Calculated properties

- orthorhombic Ca2Ge(100) deposited on TiO2(100) (P42/mnm): r2SCAN+rVV10 work of separation 1.40 J/m², shortest distance across 2.26 Å, interface dipole -2.86 eV
- PuBr3-type DyCl3(001) deposited on cubic Li2S(111): r2SCAN+rVV10 work of separation 0.202 J/m², shortest distance across 2.54 Å, interface dipole -0.120 eV
- trigonal BaMg2P2(10-11) deposited on tetragonal CuInS2(103): r2SCAN+rVV10 work of separation 0.982 J/m², shortest distance across 2.23 Å, interface dipole -2.79 eV
- Fm-3m Ag(110) on I4/mmm Li2CN2(101): r2SCAN+rVV10 (remark: this method failed a lab check: work of separation) work of separation 0.482 J/m²